Computed values

r2SCAN+rVV10 run on hydroxylated low-cristobalite SiO₂(101) with 4.9 non-geminal silanols per nm², after 2.5 HF per nm² have adsorbed, cell area 1.63 nm² finished: shift of the vacuum level from the unmodified surface (against the potential deep in the slab) = 0.53 eV
rev-vdW-DF2//r2SCAN+rVV10 run on restructured clean m-HfO₂(001) after substituting 2 F for each of 2.8 O atoms per nm², cell area 1.05 nm² finished: shift of the vacuum level from the unmodified surface (against the potential deep in the slab) = -0.02 eV
RPBE//r2SCAN+rVV10 run on initially clean amorphous InGaZnO₄ after adsorption of 6.0 HBr/nm², cell area 1.16 nm² (remark: a rebuilt layer, which a real surface needn't reach; one patch of a glass that a learned potential made) finished: shift of the vacuum level from the unmodified surface (against the potential deep in the slab) = 0.70 eV
RPBE//r2SCAN+rVV10 run on Cl adsorbed on clean Si(100)-p(2×2) with tilted dimers, 8.5 atoms/nm², cell area 1.18 nm² (remark: a rebuilt layer, which a real surface needn't reach; r2SCAN+rVV10 missed its lab check on level shifts) finished: shift of the vacuum level from the unmodified surface (against the potential deep in the slab) = 0.64 eV
rev-vdW-DF2//r2SCAN+rVV10 run on 4H-SiC(0001), with one H on each top Si atom, after adsorbing 1.0 HCl per nm², 0.98 nm² cell (remark: a rebuilt layer, which a real surface needn't reach; on the hexagonally stacked one of this polytype's two terraces; r2SCAN+rVV10 missed its lab check on level shifts) finished: shift of the vacuum level from the unmodified surface (against the potential deep in the slab) = 0.07 eV
r2SCAN+rVV10 run on a rearranged form of bare β-Ga2O3(010), after adsorbing 10.2 HBr per nm², 1.37 nm² cell (remark: a rebuilt layer, which a real surface needn't reach) finished: shift of the vacuum level from the unmodified surface (against the potential deep in the slab) = 0.21 eV
rev-vdW-DF2//r2SCAN+rVV10 run on fluorinated (111) surface of bixbyite In₂O₃ with 3.4 bridging F atoms per nm², following adsorption of 2.3 HF per nm², cell area 1.78 nm² (remark: a rebuilt layer, which a real surface needn't reach) finished: shift of the vacuum level from the unmodified surface (against the potential deep in the slab) = 0.18 eV
r2SCAN+rVV10 run on initially bare (110) surface of rutile TiO₂ after exchanging 5.2 oxygen atoms per square nanometer for 2 bromine atoms apiece, cell area 1.15 nm² (remark: a rebuilt layer, which a real surface needn't reach; sensitive to the slab's thickness) finished: shift of the vacuum level from the unmodified surface (against the potential deep in the slab) = 0.87 eV
HSE06//r2SCAN+rVV10 run on Cl/Si₀.₅Ge₀.₅(100)-(2×1) (one Cl per dimer atom) + 13.1 O(ads) per nm², cell area 1.23 nm² (remark: a rebuilt layer, which a real surface needn't reach; one random arrangement of the alloy; r2SCAN+rVV10 missed its lab check on level shifts) finished: shift of the vacuum level from the unmodified surface (against the potential deep in the slab) = -0.73 eV
HSE06//r2SCAN+rVV10 run on initially clean β-Si₃N₄(101̄0) with 1.5 Cl/nm² adsorbed, cell area 1.32 nm² (remark: a rebuilt layer, which a real surface needn't reach) finished: shift of the vacuum level from the unmodified surface (against the potential deep in the slab) = -0.25 eV
rev-vdW-DF2//r2SCAN+rVV10 run on InP(110) surface carrying 4.1 adsorbed hydrogen atoms per nm², with no adsorbates beforehand, cell area 1.47 nm² (remark: r2SCAN+rVV10 missed its lab check on level shifts) finished: shift of the vacuum level from the unmodified surface (against the potential deep in the slab) = -0.12 eV
HSE06//r2SCAN+rVV10 run on hydroxylated α-Al₂O₃(0001) with 15.3 × 10¹⁴ bridging OH cm⁻², after replacing 15.3 × 10¹⁴ OH cm⁻² by F, cell area 1.37 nm² finished: shift of the vacuum level from the unmodified surface (against the potential deep in the slab) = 3.57 eV
rev-vdW-DF2//r2SCAN+rVV10 run on reconstruction of the F-bearing fluorinated (101̄0) face of hexagonal wurtzite ZnO, with 2.2 O removed per nm² and 2 F put in place of each, cell area 1.34 nm² (remark: a rebuilt layer, which a real surface needn't reach) finished: shift of the vacuum level from the unmodified surface (against the potential deep in the slab) = 0.12 eV
rev-vdW-DF2//r2SCAN+rVV10 run on AlN(101̄0) slab with 3.2 HCl per nm² adsorbed on its originally bare surface, cell area 0.93 nm² finished: shift of the vacuum level from the unmodified surface (against the potential deep in the slab) = 1.28 eV
RPBE//r2SCAN+rVV10 run on single-layer MoS₂ after substitution of 8.6 S/nm² by O, cell area 1.40 nm² finished: shift of the vacuum level from the unmodified surface (against the potential deep in the slab) = 0.98 eV
HSE06//r2SCAN+rVV10 run on Br adsorbed on clean Ge(100)-p(2×2) with tilted dimers, 1.6 atoms/nm², cell area 1.28 nm² (remark: r2SCAN+rVV10 missed its lab check on level shifts) finished: shift of the vacuum level from the unmodified surface (against the potential deep in the slab) = 0.50 eV
RPBE//r2SCAN+rVV10 run on initially clean monoclinic ZrO₂(1̄11) with 0.8 HBr per nm² adsorbed, cell area 1.33 nm² finished: shift of the vacuum level from the unmodified surface (against the potential deep in the slab) = 0.20 eV
RPBE//r2SCAN+rVV10 run on initially bare (110) surface of rutile SnO₂ after exchanging 4.7 oxygen atoms per square nanometer for 2 chlorine atoms apiece, cell area 1.29 nm² (remark: sensitive to the slab's thickness) finished: shift of the vacuum level from the unmodified surface (against the potential deep in the slab) = 0.11 eV
r2SCAN+rVV10 run on hydroxylated MgO(111), with 13.1 bridging OH per nm², after replacing 9.8 OH per nm² by Cl, 0.92 nm² cell (remark: a rebuilt layer, which a real surface needn't reach; this coverage is unstable against its neighbours, or a lower structure was missed) finished: shift of the vacuum level from the unmodified surface (against the potential deep in the slab) = 4.24 eV
rev-vdW-DF2//r2SCAN+rVV10 run on initially clean α-MoO₃(010) after 1:2 replacement of oxygen by fluorine (7.0 O nm⁻² replaced), cell area 1.29 nm² (remark: a rebuilt layer, which a real surface needn't reach; the slab may be too thin) finished: shift of the vacuum level from the unmodified surface (against the potential deep in the slab) = -1.73 eV
HSE06//r2SCAN+rVV10 run on restructured hydroxylated hexagonal La₂O₃(0001) carrying OH, following ligand exchange of 5.0 OH nm⁻² for F, cell area 1.20 nm² finished: shift of the vacuum level from the unmodified surface (against the potential deep in the slab) = 0.60 eV